r2SCAN + SOC gives p-type carriers in tetragonal BaSe2S (P-421m) (remark: The undoped crystal's own electrons and holes change the coefficient by 10 μV/K or more up to 10¹⁸ per cm³ at 900 K, and the second set's often at heavier doping and lower temperature too. Those values hang on the gap, and on giving electrons and holes the same relaxation time. r2SCAN usually makes a gap too narrow. HSE06 gives these bands a gap of 1.86 eV) a Seebeck coefficient α for a doping density of 1e+18/cm³ at 900 K of 766 uV/K, a Seebeck coefficient α for a doping density of 1e+19/cm³ at 900 K of 615 uV/K, a Seebeck coefficient α for a doping density of 1e+20/cm³ at 900 K of 418 uV/K and a Seebeck coefficient α for a doping density of 1e+21/cm³ at 900 K of 224 uV/K.
r²SCAN gives tetragonal AgInS2 a fixed-lattice dE_VBM/dT at room temperature of -0.03 meV/K, a zero-point renormalization of the valence band maximum at fixed lattice parameters of 33 meV and a phonon-induced shift of the valence band top at room temperature in a fixed cell of 11 meV.
HSE06 + SOC predicts that p-type carriers in monoclinic MgPtAu2O4 (P2/m) has a largest ratio of power factor to scattering time at 900 K with a thermopower of at least 100 μV/K in magnitude of 26 ×10¹⁰ W/(m K² s).
r²SCAN predicts that willemite-type Zn2GeO4 (at T = 600 K) has a median mean free path of heat carriers of 20 nm, a κ-weighted median phonon speed of 2.3 km/s and a median τph (heat carriers) of 5.9 ps.